At the ωB97M-V//ωB97X-D3(BJ) level, the gas-phase ion-pair formation e⁻ + BiH2 → BiH⁺ + H⁻ + e⁻ (remark: not checked against measurements) shows a thermochemical threshold energy at 0 K of 9.42 eV. According to CCSD(T)//ωB97X-D3(BJ), the gas-phase ion-pair formation e⁻ + SnH2(tBu) → SnH2⁻ + tBu⁺ + e⁻ (remark: not checked against measurements) has a thermochemical threshold energy at 0 K of 7.03 eV. At the r²SCAN-D4//ωB97X-D3(BJ) level, the gas-phase ion-pair process e⁻ + Rh(SiH3)(CO)4 → Rh(CO)4⁺ + SiH3⁻ + e⁻ (remark: not checked against measurements) shows a thermochemical threshold energy at 0 K of 8.25 eV. According to ωB97M-V//ωB97X-D3(BJ), the gas-phase dissociative ionization e⁻ + InMe(OtBu) → In(OtBu) + CH3⁺ + 2 e⁻ (remark: not checked against measurements) has a thermochemical threshold energy at 0 K of 10.42 eV. According to PBE0-D3(BJ)//ωB97X-D3(BJ), the gas-phase dissociative electron attachment e⁻ + GaCp → Ga⁻ + Cp (remark: not checked against measurements; an atom's spin-orbit lowering may be too small) has a thermochemical threshold energy at 0 K of 3.27 eV. According to PBE0-D3(BJ)//ωB97X-D3(BJ), the gas-phase DEA reaction PClBr2 + e⁻ → PBr2 + Cl⁻ (remark: not checked against measurements) has a thermochemical threshold energy at 0 K of -0.34 eV. At the B2GP-PLYP-D3(BJ)//ωB97X-D3(BJ) level, gas-phase SiCl⁺ production via e⁻ + SiCl(NH2) → SiCl⁺ + NH2 + 2e⁻ (remark: not checked against measurements) shows a thermochemical threshold energy at 0 K of 11.73 eV. At the r²SCAN-D4//ωB97X-D3(BJ) level, the gas-phase ion-pair formation e⁻ + IrCp(C2H4)(CO) → IrCp(CO)⁻ + C2H4⁺ + e⁻ (remark: not checked against measurements) shows a thermochemical threshold energy at 0 K of 11.18 eV. According to ωB97M-V//ωB97X-D3(BJ), the gas-phase dissociative ionization e⁻ + RuF2Cl2 → RuF2Cl⁺ + Cl + 2 e⁻ (remark: not checked against measurements; a ground state's spin is unsure) has a thermochemical threshold energy at 0 K of 12.52 eV. According to CCSD(T)//ωB97X-D3(BJ), the gas-phase dissociative electron attachment e⁻ + Sn(OMe)2 → Sn(OMe)⁻ + OCH3 (remark: not checked against measurements) has a thermochemical threshold energy at 0 K of 2.66 eV. At the r²SCAN-D4//ωB97X-D3(BJ) level, the dipolar dissociation (DD) channel e⁻ + SiH2(NCO) → H⁻ + [SiH(NCO)]⁺ + e⁻ (gas phase) (remark: not checked against measurements) shows a thermochemical threshold energy at 0 K of 10.65 eV. At the B2GP-PLYP-D3(BJ)//ωB97X-D3(BJ) level, the gas-phase dissociative electron attachment e⁻ + PH2Et → PHEt + H⁻ (remark: not checked against measurements) shows a thermochemical threshold energy at 0 K of 2.84 eV. At the CCSD(T)//ωB97X-D3(BJ) level, the dipolar dissociation (DD) channel e⁻ + BaF2 → F⁻ + [BaF]⁺ + e⁻ (gas phase) (remark: not checked against measurements) shows a thermochemical threshold energy at 0 K of 7.43 eV. At the B2GP-PLYP-D3(BJ)//ωB97X-D3(BJ) level, the gas-phase dissociative electron attachment e⁻ + GeMe3(NHMe) → GeMe2(NHMe)⁻ + CH3 (remark: not checked against measurements) shows a thermochemical threshold energy at 0 K of 2.07 eV. According to B2GP-PLYP-D3(BJ)//ωB97X-D3(BJ), the gas-phase dissociative ionization e⁻ + WOS → WO⁺ + S + 2 e⁻ (remark: not checked against measurements; a ground state's spin is unsure) has a thermochemical threshold energy at 0 K of 12.82 eV. According to ωB97M-V//ωB97X-D3(BJ), the gas-phase dissociative ionization e⁻ + CF3CH2CHF2 → CHF2CHCF3⁺ (rearranged) + H + 2 e⁻ (parent molecule: 1,1,1,3,3-pentafluoropropane) has a thermochemical threshold energy at 0 K of 13.43 eV. According to CCSD(T)//ωB97X-D3(BJ), the gas-phase DEA reaction ZrOCl + e⁻ → ZrO + Cl⁻ (remark: not checked against measurements; some of this molecule's thresholds have a large triples correction; a ground state's spin is unsure) has a thermochemical threshold energy at 0 K of 1.21 eV. According to B2GP-PLYP-D3(BJ)//ωB97X-D3(BJ), the gas-phase dissociative ionization e⁻ + IrO3 → IrO2⁺ + O + 2 e⁻ (remark: not checked against measurements; the double hybrid and the other functionals disagree; spin-contaminated) has a thermochemical threshold energy at 0 K of 13.82 eV. According to r²SCAN-D4//ωB97X-D3(BJ), the gas-phase dissociative ionization e⁻ + WF4(NH2) → WF4 + NH2⁺ + 2 e⁻ (remark: not checked against measurements) has a thermochemical threshold energy at 0 K of 14.76 eV. According to B2GP-PLYP-D3(BJ)//ωB97X-D3(BJ), the gas-phase DEA reaction SnCl3(OCH2CF3) + e⁻ → SnCl2(OCH2CF3) + Cl⁻ (remark: not checked against measurements) has a thermochemical threshold energy at 0 K of -0.03 eV. According to PBE0-D3(BJ)//ωB97X-D3(BJ), the gas-phase ion-pair formation e⁻ + InMe(NMe3) → In(NMe3)⁺ + CH3⁻ + e⁻ (remark: not checked against measurements) has a thermochemical threshold energy at 0 K of 7.04 eV. According to r²SCAN-D4//ωB97X-D3(BJ), the gas-phase dissociative electron attachment e⁻ + RhH(chd) → Rh(chd)⁻ + H (chd: 1,3-cyclohexadiene) (remark: not checked against measurements) has a thermochemical threshold energy at 0 K of 2.48 eV. According to B2GP-PLYP-D3(BJ)//ωB97X-D3(BJ), the gas-phase dissociative ionization e⁻ + Zn(iPr)2 → Zn(iPr) + iPr⁺ + 2 e⁻ (remark: not checked against measurements) has a thermochemical threshold energy at 0 K of 9.80 eV. According to PBE0-D3(BJ)//ωB97X-D3(BJ), the gas-phase ion-pair formation e⁻ + Ga(O)Me → GaMe⁺ + O⁻ + e⁻ (remark: not checked against measurements) has a thermochemical threshold energy at 0 K of 10.61 eV.